binary-encounter-Bethe (BEB) theory on G0W0 levels//ωB97X-D3(BJ) run on gaseous Zr(NH2), name: amidozirconium (remark: not checked against measurements; a ground state's spin is unsure) finished: total electron-impact ionization cross section at the peak = 10.4 Å², position of the maximum in the electron ionisation cross-section = 51 eV
PBEsol on HSE06 geometries run on θ-Al2O3 (space group C2/m), F on O's site next to Mg on Al's site, charge -1, spin 1/2, on the O site with 3 Al at a mean 1.83 Å and the Al site with 6 O at a mean 1.93 Å, about C1 symmetry (remark: this charge is never the stable one) finished: total spin population on the Al atoms = 0.52 electrons, total spin population on the F atoms = 0.07 electrons, total spin population on the Mg atoms = 0.02 electrons, total spin population on the O atoms = 0.39 electrons
r2SCAN on HSE06 geometries run on 4H-SiC (space group P63mc), Ti on Si's site next to interstitial C, 4H polytype, charge -1, spin 1/2, on the quasi-cubic site of Si, about Cs symmetry, nucleus: Ti with 5 C at 1.91 to 2.09 Å, part of the defect, 1.91 Å from the atom with the most spin (remark: not checked against measurements) finished: CQ(⁴⁷Ti) = -46.3 MHz
DFT (PBEsol) run on single Sn atom adsorbed on Ir(111), before reaction with the surface (remark: the same calculation in r2SCAN+rVV10 missed its lab check; the program warned about an electronic state) finished: Eb = E_slab + E_atom − E_slab+atom = 4.97 eV
RPBE + harmonic transition-state theory on rescaled r2SCAN geometries and vibrations run on added nitrogen atom in amorphous Ir45Ta55, avg. over cells, w/o tunneling (remark: not checked against measurements; for H in metallic glasses such barriers are mostly above the measured ones; a learned potential made the glass; may be off by several orders of magnitude) finished: log₁₀[D(25 °C)/(m²/s)] = -53.1, log₁₀[D(100 °C)/(m²/s)] = -43.8, log₁₀[D(400 °C)/(m²/s)] = -27.2
rev-vdW-DF2 run on bare ZnO(10-10) in the wurtzite structure, ordered monolayer of the thiol C6HF5S (R-SH → RS* + H*, R = pentafluorophenyl, H* on a surface anion), packing density 2.98 molecules/nm², 1 per supercell (remark: this kind of calculation missed its lab check; such changes were mostly too negative) finished: Φ_coated − Φ_uncoated (step in E_vac at zero band bending) = 0.26 eV
hybrid DFT (HSE06) run on α-quartz SiO2, B_i, N↑ − N↓ equivalent to 0 μB at q = +3 and 1 μB at q = +2 (remark: one charge is never the lowest (negative U); an unsure charge correction; one vibration describes it poorly; such values missed their lab check) finished: HR factor, q = +3, starting at the q = +2 geometry = 52, effective vibrational energy ħΩ of the charge +3 state along the +3/+2 configuration coordinate = 65 meV, effective vibrational energy ħΩ of the charge +2 state along the +3/+2 configuration coordinate = 46 meV
r2SCAN+rVV10//rev-vdW-DF2 run on the reaction N2* → 2 N* on Si/Ti-terminated Ti5Si3(0001) (remark: not checked against measurements; run without spin, with rev-vdW-DF2's change with spin added; the program warned about an electronic state; an adsorbed atom has sunk below the surface) finished: ΔE_rxn (species adsorbed separately) = -6.39 eV
r2SCAN+rVV10 on rescaled rev-vdW-DF2 geometries run on P in-diffusion at Si/Ti-terminated TiSi(210), axes b < c < a, 1.0 P atoms/nm², from its most stable site on the surface to that up to 2.15 Å deep (remark: not checked against measurements; a lower route may have been missed; the saddle leads to a state with a displaced host atom) finished: overall ΔE‡ (no ZPE correction) = 3.11 eV
transition-state theory on RPBE with r2SCAN+rVV10's prefactor run on a single In adatom at a close-packed step of W(110) (remark: the same calculation in r2SCAN+rVV10 missed its lab check on barriers) finished: Γ_edge per path for hops along the step foot at 25 °C = 6.6e+08 s⁻¹, Γ_edge per path for hops along the step foot at 100 °C = 3.3e+09 s⁻¹, Γ_edge per path for hops along the step foot at 250 °C = 2e+10 s⁻¹, Γ_edge per path for hops along the step foot at 400 °C = 5.6e+10 s⁻¹
DFT (r2SCAN) run on amorphous multicomponent oxide with In, Ga and Zn cations in a mole ratio of 3:1:1, Ga atom (bonded to 6 O; 3.08 Å from the defect) at interstitial H (charge -1; as a hydroxyl; nearest metals Ga at 2.5 Å, In at 2.7 Å, Ga at 2.7 Å, In at 2.9 Å and Ga at 3.1 Å) (remark: not checked against measurements; a learned potential made the glass; it may ionize in a larger cell; metals trap two of the electrons, and in HSE06 such forms are almost never as stable as charge +1; includes a lasting rearrangement of the glass; without the cell's charged background, about 0.2 eV higher per unit of positive charge; with the core hole its sign may differ) finished: Ga 1s XPS binding energy shift (initial-state approximation) referenced to the mean of all Ga sites in the defect-free film = -0.12 eV, initial-state contribution to the Ga 1s binding energy shift, referenced to the same atom with no defect present = 0.06 eV
DD-PBE0 on HSE06 geometries run on diamond (C), Mg_C–V_C, charge -3, spin 1/2, about Ci symmetry, nucleus: C with 4 C at 1.53 to 1.55 Å, 4.45 Å from the atom with the most spin, mean of 2 alike finished: ¹³C Fermi contact term a = 8.97 MHz, axial component b of the carbon-13 hyperfine tensor (A∥ = a + 2b) = 1.41 MHz, net unpaired spin inside the atomic Voronoi polyhedron = 0.010 electrons
r2SCAN+rVV10//rev-vdW-DF2 run on reaction cyclo[CCCHCHCHCH]* → CCHCHCHCHC* on Si/Ti-terminated C54-TiSi2(131) (axes a < b < c) (remark: the same calculation in rev-vdW-DF2 missed its lab check; a much lower path may exist) finished: activation barrier relative to the adsorbed reactant = 1.74 eV
hybrid DFT (HSE06) run on ferroelectric orthorhombic HfO2, F_O–F_O, charge +1, spin 1/2, on the O site with 3 Hf at a mean 2.10 Å and the O site with 3 Hf at a mean 2.10 Å, about C1 symmetry, nucleus: Hf with 7 O at 2.04 to 2.27 Å, 5.8 Å from the atom with the most spin (remark: hardly checked against measurements for such a metal; this charge is never the stable one; the electron may be partly the host's own; the orbital term is left out, and may be large; the isotropic part lacks core polarization) finished: isotropic component of the ¹⁷⁷Hf hyperfine tensor = 14.1 MHz, axial part (A∥ − A_iso)/2 of the ¹⁷⁷Hf hyperfine tensor = 0.40 MHz
r2SCAN+rVV10 run on O dangling bond (backed by three Hf) with added H near the interface of amorphous HfO2 on monolayer WS2, 1.5 Å from interface 2 on the amorphous HfO2 side (remark: one site in one model; a lower structure may be missing; not checked against measurements) finished: binding energy (positive if bound) relative to interstitial H 5.6 Å into the amorphous HfO2 (Fermi level at the VBM of monolayer WS2) = 0.41 eV, binding energy (positive if bound) relative to interstitial H 5.6 Å into the amorphous HfO2 (Fermi level at mid-gap of monolayer WS2) = 0.41 eV, binding energy (positive if bound) relative to interstitial H 5.6 Å into the amorphous HfO2 (Fermi level at the CBM of monolayer WS2) = 0.41 eV
TASK on r2SCAN geometries run on CdTe (F-43m) with Br on 1.56% of the Te sites (2.3×10²⁰ cm⁻³), periodic array of neutral dopants, at the undoped r2SCAN+rVV10 lattice, no spin-orbit coupling (remark: not checked against measurements) finished: number of delocalised electrons contributed per dopant = 1
r2SCAN+rVV10 run on BN (space group P63/mmc), layered hexagonal structure, in tension along [2-1-10], other stresses relaxed (remark: past the first instability in r2SCAN+rVV10) finished: strain energy at 40% tensile strain = 1775.9 meV/atom
RPBE on rescaled r2SCAN geometries run on Ta (space group No. 229), free-standing (111) slab, 2.96 nm thick,, 31-layer slab (remark: functionals differ widely on its moments) finished: N(EF) = 1.37 states/(eV atom)
ωB97M-V//ωB97X-D3(BJ) run on reactant complex of the gas-phase ligand exchange Cu(dmap)2 + Zn(C2H5)2 → Cu(C2H5)(dmap) + Zn(C2H5)(dmap), doublet; dmap: 1-dimethylamino-2-propoxide (remark: not checked against measurements) finished: H_rel (298 K, separated reactants as zero) = -70.0 kJ mol⁻¹
LAK with a full core hole on r2SCAN geometries run on underdense amorphous InGaZnO4 of density 4.75 g/cm³, O atom (neighbours Ga at 1.81 Å (which has 4 O), In at 2.09 Å (5 O), Zn at 2.18 Å (5 O), In at 2.41 Å (5 O)), defect-free quenched configuration #8, spectral broadening 1 eV, measured ZnO peak used as the energy calibration standard (remark: not checked against measurements; a learned potential made the glass) finished: σ_peak (O K-edge absorption, 1st of 3 peaks) = 0.95 Mb, cross section at the 2nd of 3 maxima in the O K-edge NEXAFS = 0.72 Mb, O K-edge absorption cross section at the 3rd of 3 peaks = 0.64 Mb
rev-vdW-DF2//r2SCAN+rVV10 run on fluorinated monoclinic HfO2(-111), with 18.3 F per nm², reaction Hf(OH)4* → Hf vacancy + Hf(OH)4(g) at a top Hf atom (originally bonded to 6 F; already out on the surface, 6.3 Å from its lattice site), in a rebuilt form of the surface, 1.31 nm² cell (remark: not checked against measurements; a state is an ion pair, not a neutral adsorbed molecule; a state may be metastable; includes a rearrangement of the surface; the surface has many rebuilt forms, and lower ones may exist; the surface is metastable, as it has a lower form) finished: energy required for desorption of the etch product = 3.40 eV
PBEsol ΔSCF on r2SCAN+rVV10 geometries run on AlN(0001) with 75% F coverage relative to the top-layer Al sites, O atom (bonded to H and C, and to Al of the surface; donating an H bond to F) of intact adsorbed MeOH, adsorbed at a surface density of 1.00 × 10¹⁴ per cm² (remark: not checked against measurements; the slab has an unscreened polarization field; a bond of the surface opens) finished: ΔBE(O 1s) vs. O bonded to H and C in MeOH(g) = 0.91 eV
r2SCAN with a full core hole run on amorphous In-Ga-Zn oxide (In:Ga:Zn = 2:3:1), O atom (of a hydroxyl; neighbours Ga at 2.02 Å (which has 5 O), Ga at 2.06 Å (5 O), Zn at 2.06 Å (5 O); H at 0.985 Å; 0.98 Å from the defect) at interstitial H (charge +1; as a hydroxyl; nearest metals Ga at 2.6 Å, Zn at 2.6 Å, Ga at 2.6 Å, Ga at 2.9 Å and Ga at 3.3 Å) (remark: such values missed their lab check; a learned potential made the glass) finished: O K-edge NEXAFS onset shift referenced to the same atom without the defect = 1.61 eV, O K-edge absorption centroid shift relative to the same atom without the defect = 0.90 eV
r2SCAN ΔSCF on r2SCAN+rVV10 geometries run on β-Si3N4(0001) (6.0 NH2/nm², 6.0 NH/nm²), N atom (in C9H24N3Zr; bonded to 2 C and Zr; one of 3 alike) of the adsorbed product of the step N-H* + Zr(NEtMe)4 → N-Zr(NEtMe)3* + HNEtMe, adsorbed at a surface density of 0.67 × 10¹⁴ per cm² (remark: its lab check passed, but had no case like this; the product may have lower forms) finished: N 1s BE (vs. E_vac of the adsorbate-free surface, one-point calibration to experiment) = 401.19 eV, N 1s relative binding energy (substrate line set to zero) = 0.77 eV, N 1s BE shift from the substrate line (initial-state part only) = 0.61 eV, final-state (screening) contribution to the N 1s binding energy shift from the substrate line = 0.16 eV